[r2SCAN+rVV10] C2H4 adsorbed on GaN(0001), with OH on three in four of the top Ga atoms and H2O on the rest, coverage 0.95 per nm², intact (remark: the slab has an unscreened polarization field; the surface is metastable, as it has a lower form): shortest nonbonded distance from C of the adsorbed species to H of the substrate surface = 2.36 angstrom, largest change in carbon-carbon bond length on adsorption = 0.003 angstrom, largest change in carbon-hydrogen bond length on adsorption = 0.001 angstrom
[rev-vdW-DF2] gaseous CuC14F21H12O8P2 in the saturated vapor over solid Cu2(C6H6F9O3P)4(O2CCF3)2 (C6H6F9O3P has SMILES FC(F)(F)COP(OCC(F)(F)F)OCC(F)(F)F), molecular crystal, space group P21/c, 2 formula units per primitive cell, an ordered model of a disordered crystal (remark: this method missed its lab check on differences between like compounds; melting and decomposition are ignored; this method overstates metal-organics' vapor pressures, on average over tenfold; a very soft mode may overstate the entropy and pressure; this functional's sublimation energies depend on the pseudopotentials): vapour-phase mole fraction at the temperature where the vapour pressure reaches 1 Torr = 0.90